DFT-r2SCAN predicts that the (100) surface of CrRh [Cmmm] (8.6 Å film) has a computed electronic band gap of 0.0 eV.

DFT-r2SCAN gives a Ta atom occupying a Nb lattice site (next to 12 Co and 4 Nb) in trigonal Co8Nb3Ti [P3m1, no. 156] (1 out of 9) (remark: doubtful) a density of states within about 0.4 eV of the Fermi energy of 1.212 states/eV per atom, a degree of spin polarisation around EF of -20.70 %, a net spin magnetic moment per cell of 36.04 Bohr magnetons and a highest spin magnetic moment among all atomic sites of 1.775 Bohr magnetons.

DFT (LDA) gives a Pb atom occupying an Al lattice site (site 2 of 3) in trigonal Al5Co [P-3m1, no. 164] (1 out of 20) a density of states within about 0.4 eV of the Fermi energy of 0.586 states/eV per atom, a net spin magnetic moment per cell of 0.000 Bohr magnetons and a highest spin magnetic moment among all atomic sites of 0.000 Bohr magnetons.

DFT-r2SCAN gives a Mn atom occupying an Ag lattice site (site 2 of 2) in orthorhombic Ag3PSe4 [Pmn21, no. 31] (1 out of 12) a net spin magnetic moment per cell of 4 Bohr magnetons and a highest spin magnetic moment among all atomic sites of 4.124 Bohr magnetons.

DFT-HSE06 predicts that a Sr atom occupying a Ba lattice site in monoclinic BaO8V3 [P21/m, no. 11] (1 out of 4) (remark: doubtful: it includes the strain energy of another functional's geometry) has a substitutional energy of 0.6 eV.

DFT-PBEsol gives the (100) surface of tetragonal LaOSe2Te [P4/nmm, no. 129] (4.1 Å thin film) a surface energy of 0.5 J/m².

DFT-PBEsol predicts that cubic Np4O3S [Pm-3m, no. 221] has a bulk elastic modulus of 162 GPa.

MACE-MPA-0+D3(BJ) (machine-learned potential) gives monoclinic AlGa4P4Sb [Cm, no. 8] a V/N of 22 Å^3/atom.